{"formula": "Rb3TlMn2Br9", "sg": "P-3m1", "xc": "HSE06", "calculated band gap [eV]": 0.0}
{"formula": "sodium hydrogen selenate (NaHSeO4)", "sg": "P2_1/c", "xc": "r2SCAN", "calculated band gap [eV]": 4.5}
{"formula": "Ca2SnSbN", "sg": "P4/mmm", "xc": "r2SCAN", "calculated band gap [eV]": 0.0}
{"formula": "C21H14ClFO2", "sg": "P-1", "xc": "HSE06", "calculated band gap [eV]": 3.2}
{"formula": "strontium hexafluorozirconate (SrZrF6)", "sg": "Fm-3m", "xc": "HSE06", "calculated band gap [eV]": 9.3}
{"formula": "Sr2Au6Sn", "sg": "Fm-3m", "xc": "HSE06", "calculated band gap [eV]": 0.0}
{"formula": "K3Na3N2O8", "sg": "Pbcn", "xc": "HSE06", "calculated band gap [eV]": 6.2}
{"formula": "LaMnCo2", "sg": "Pmmn", "xc": "r2SCAN", "calculated band gap [eV]": 0.0}
{"formula": "TlHgPF6", "sg": "Cm", "xc": "r2SCAN+rVV10", "calculated band gap [eV]": 2.6}
{"formula": "K2ReBr5Cl", "sg": "I4mm", "xc": "HSE06", "calculated band gap [eV]": 2.6}
{"formula": "Ca2CoO4", "sg": "P2_1/c", "xc": "r2SCAN+U", "calculated band gap [eV]": 1.8}
{"formula": "Sr4CaF10", "sg": "I4/m", "xc": "HSE06", "calculated band gap [eV]": 9.1}